Calculations on IrCdRbBr₄Cl₂ in C2 ((100) biaxial strain, ε = +3.6%) with ωB97X yield a calculated smallest direct gap of 8.371 eV. Calculations on Ag3TaSe4 in P-43m with optB88-vdW yield a hole effective mass m_h* harmonically averaged over directions of 0.679 m0. Calculations on Ti3ZnN2 in P63/mmc with PET-MAD-S 1.6 (machine-learned potential) yield a polycrystalline shear modulus in the Voigt-Reuss-Hill approximation of 96.75 GPa, a Young's modulus E in the Hill approximation of 241.8 GPa, a C11 of 325.5 GPa, a C12 of 96.96 GPa, a C13 of 105.0 GPa and a C33 of 210.5 GPa. Calculations on SnLi₂I₄ in C2/m with HISS+SOC yield a calculated bandgap energy of 2.84 eV. With PBEsol, we obtain for Al2CO in R-3m a bulk modulus B_0 of 194 GPa. Calculations on Mo₅W₂Al in I4/mmm with PET-OMat-S (machine-learned potential) yield an atomic volume of 15.8 Å3/atom. With SevenNet-l3i5 (machine-learned potential), we obtain for Sr2CuZnO4 in P4/mmm (remark: without LO-TO splitting) a top zone-centre optical mode of 726 cm-1. With MACE-MPA-0 (machine-learned potential), we obtain for TiS in P6̄m2 ([11̄00], [0001] shear strain component = +0.75%) (remark: without LO-TO splitting) a top zone-centre optical mode of 296 cm-1. Calculations on wurtzite GaN in P63mc (+2.4% uniaxial strain along [1-100]) with WC yield a calculated smallest direct gap of 1.759 eV. In experiments on unstrained GaN (hexagonal, P63mc), the band gap is 3.4 eV. Calculations on ordered Ag₂AuTa₀.₅Nb₀.₅S₄ in P4̄m2 ((001) biaxial strain, ε = -1%) with HSE06 yield a lowest ω_opt(Γ) (< 0 if imaginary) of 19.79 cm-1. With MACE-MPA-0 (machine-learned potential), we obtain for CsRbAu2O4 in Amm2 an atomic volume of 24.1 Å3/atom. With PET-OMat-S (machine-learned potential), we obtain for Al₂PtRu₂Ti in Cmmm an E_form of -0.86 eV atom⁻¹. With PBEsol, we obtain for Ni₂VSi₃ in P4̄m2 a bulk modulus B_0 of 172 GPa. Calculations on CrCdInF6 in P312 (on the lattice of MoCdInF6) with MS-PBEl yield a maximum spin magnetic moment on a single atom of 2.871 Bohr magnetons. With PBEsol, we obtain for MoTaAsP in Imm2 (fixed TaNbAsP cell) a total EPC strength λ of 0.312 and a 300 K electron mean free path of 7.750 nm. With PBEsol, we obtain for NbTaBa₂O₇ in Cm a bulk modulus B_0 of 55 GPa. With r2SCAN+SOC, we obtain for D019 GaFe₃ (+1.6% axial strain in the [0001] direction) an average DOS within approximately ±0.2 eV of the Fermi level of 0.528 states/eV per atom, a maximum spin magnetic moment on a single atom of 2.511 Bohr magnetons and a largest single-atom μ_orb (magnitude) of 0.044 Bohr magnetons. When unstrained GaFe3 (Fm-3m) is measured, the ordered moment is 2.18 μB (for Fe, 298 K, site D). With HSEsol, we obtain for Au₃Pt₂ in R3̄m ((0001) biaxial strain, ε = +2%) (remark: doubtful) an elastic strain energy of 13.06 meV/atom. With PBEsol, we obtain for MgScBa in Imma a lowest ω_opt(Γ) (< 0 if imaginary) of 60.44 cm-1, a total EPC strength λ of 0.739 and a 300 K electron mean free path of 1.552 nm. Calculations on Zn4Se3Te in R3m with B1WC yield a calculated bandgap energy of 1.40 eV. Calculations on InNbTa₂ in P4/mmm with PBEsol yield a calculated density of 12.86 g/cm3, a mean distance to the closest neighbouring atom of 2.848 Å, a lattice constant a of 3.412 Å, a unit-cell parameter c of 6.317 Å and a mean bond length between the Ta site and its 14 nearest neighbours of 3.075 Å. Calculations on AlBN2 in P-4m2 with SCAN+rVV10 yield an atomic volume of 8.0 Å3/atom. With SevenNet-0 (machine-learned potential), we obtain for ordered Hg₀.₆Cd₀.₄Se in R3m (remark: without LO-TO splitting) a top zone-centre optical mode of 171 cm-1. Calculations on Nb₂Ta₂AsN₃ in Pmm2 ((001) biaxial strain, ε = +1.6%) with HSE06 yield a calculated smallest direct gap of 0.617 eV, an elastic strain energy of 11.91 meV/atom and an average in-plane stress (σ_xx + σ_yy)/2 (tensile > 0) of 9.504 GPa.